{"compound": "low-density amorphous InGaZnO4 (5.24 g/cm³)", "system": "O atom (bonded to 2 Ga and 1 Zn; 3.94 Å from the defect) at an O vacancy (charge +2; the missing O was bonded to 2 Ga and 1 Zn; nearest metals Ga at 2.3 Å, Ga at 2.8 Å, Zn at 3.4 Å and In at 4.0 Å)", "method": "HSE06 on r2SCAN geometries", "remark": "such values missed their lab check; a learned potential made the glass", "¹⁷O quadrupolar coupling constant C_Q [MHz]": 5.74}